Simulation summary

post-reaction complex for the gas-phase ligand metathesis PtCl2(CO)2 + AlI3 → PtClI(CO)2 + AlClI2, in the singlet electronic state; PW6B95-D3(BJ)//ωB97X-D3(BJ) (remark: not checked against measurements); enthalpy change from the free reactants at 298 K -146.6 kJ mol⁻¹
the reactant complex of the gas-phase reaction MoOCl4 + Si(OCH3)(OSiH3)3 → MoO(CH3O)Cl3 + SiCl(OSiH3)3, singlet; second reactant: a molecular model of a methoxy group; surface modeled: silica; ωB97M-V//ωB97X-D3(BJ) (remark: not checked against measurements); enthalpy change from the free reactants at 298 K -64.0 kJ mol⁻¹
product complex of the gas-phase reaction HfCpCl3 + Si(CH3)(OSiH3)3 → Hf(CH3)Cl3 + Si(OSiH3)3(cyclo[CHCHCHCHCH]), singlet; second reactant: a molecular model of a methyl; surface modeled: a low-k organosilicate; PBE0-D3(BJ)//ωB97X-D3(BJ) (remark: not checked against measurements); enthalpy change from the free reactants at 298 K 134.8 kJ mol⁻¹
reactant complex of the gas-phase reaction Si(CH3)3(N(CH3)2) + C6H5OH → Si(CH3)3(OC6H5) + HN(CH3)2, singlet; second reactant: a molecular model of a phenolic hydroxyl; surface modeled: an oxidised carbon mask, or a resist; PBE0-D3(BJ)//ωB97X-D3(BJ) (remark: not checked against measurements); enthalpy change from the free reactants at 298 K -41.5 kJ mol⁻¹
product complex of the gas-phase reaction Al(CH3CH(CH3)O)(CH3)2 + HOSiH2OSiH2OH → Al(OSiH2OSiH2OH)(CH3)2 + CH3CH(CH3)OH, singlet; second reactant: a molecular model of a pair of neighbouring silanols; surface modeled: silica; ωB97M-V//ωB97X-D3(BJ) (remark: not checked against measurements); enthalpy change from the free reactants at 298 K -159.4 kJ mol⁻¹
the product complex of the gas-phase silylation CoCp2 + SiH4 → Co(SiH3)Cp + CpH, doublet; r2SCAN-D4//ωB97X-D3(BJ) (remark: not checked against measurements); enthalpy change from the free reactants at 298 K 31.9 kJ mol⁻¹
reactant complex of the gas-phase reaction Al(CH3CH(CH3)O)(CH3)2 + SiH3NHSiH3 → Al(CH3CH(CH3)O)(N(SiH3)2)(CH3) + CH4, singlet; second reactant: a molecular model of an imide bridge; surface modeled: silicon nitride; ωB97M-V//ωB97X-D3(BJ) (remark: not checked against measurements); enthalpy change from the free reactants at 298 K -80.0 kJ mol⁻¹
the product complex of the gas-phase ligand exchange MoOCl3 + AlH3 → MoH(O)Cl2 + AlH2Cl, doublet; PW6B95-D3(BJ)//ωB97X-D3(BJ) (remark: not checked against measurements); enthalpy change from the free reactants at 298 K -203.0 kJ mol⁻¹
pre-reactive complex for HfCl<sub>4</sub> + cyclo-(OSiH<sub>2</sub>OSiH<sub>2</sub>) → Hf(OSiH<sub>2</sub>OSiH<sub>2</sub>Cl)Cl<sub>3</sub> (gas phase), singlet; second reactant: a molecular model of a siloxane ring of two Si; surface modeled: silica; ωB97M-V//ωB97X-D3(BJ) (remark: not checked against measurements); enthalpy change from the free reactants at 298 K -90.3 kJ mol⁻¹
the reactant complex of the gas-phase oxidative addition Co(CO)2(NO) + H2O → CoH(OH)(CO)2(NO), singlet; ωB97M-V//ωB97X-D3(BJ) (remark: not checked against measurements; spin-contaminated); enthalpy change from the free reactants at 298 K -52.3 kJ mol⁻¹
reactant complex of the gas-phase reaction Ru(C2H5)Cp(CO) + SiH3NHSiH3 → RuH(N(SiH3)2)(C2H5)Cp(CO), singlet; second reactant: a molecular model of an imide bridge; surface modeled: silicon nitride; PBE0-D3(BJ)//ωB97X-D3(BJ) (remark: not checked against measurements); enthalpy change from the free reactants at 298 K -35.6 kJ mol⁻¹
the product complex of the gas-phase abstraction MoH2Cp2 + O → MoHCp2 + OH, triplet; r2SCAN-D4//ωB97X-D3(BJ) (remark: not checked against measurements); enthalpy change from the free reactants at 298 K -375.4 kJ mol⁻¹
reactant complex of the gas-phase reaction Ru(C2H5)Cp(CO) + Si(OOH)(OSiH3)3 → RuH(OOSi(OSiH3)3)(C2H5)Cp(CO), singlet; second reactant: a molecular model of a hydroperoxide; surface modeled: silica; PW6B95-D3(BJ)//ωB97X-D3(BJ) (remark: not checked against measurements); enthalpy change from the free reactants at 298 K -49.1 kJ mol⁻¹
reactant complex of the gas-phase oxidative addition Rh(C2H4)(acac) + NH3 → RhH(C2H4)(acac)(NH2), singlet; acac: acetylacetonate; r2SCAN-D4//ωB97X-D3(BJ) (remark: not checked against measurements); enthalpy change from the free reactants at 298 K -151.3 kJ mol⁻¹
product complex of the gas-phase silylation Ta(N(CH3)2)5 + SiH4 → Ta(N(CH3)2)4(SiH3) + HN(CH3)2, 2S+1 = 1; r2SCAN-D4//ωB97X-D3(BJ) (remark: not checked against measurements); enthalpy change from the free reactants at 298 K 27.4 kJ mol⁻¹
the product complex of the gas-phase ligand exchange NbF5 + AlH(CH3)2 → NbHF4 + Al(CH3)2F, singlet; r2SCAN-D4//ωB97X-D3(BJ) (remark: not checked against measurements); enthalpy change from the free reactants at 298 K -145.4 kJ mol⁻¹